With PBEsol, we obtain for ScGaAl2O6 (space group R3) a ΔH_f of -2.94 eV atom⁻¹.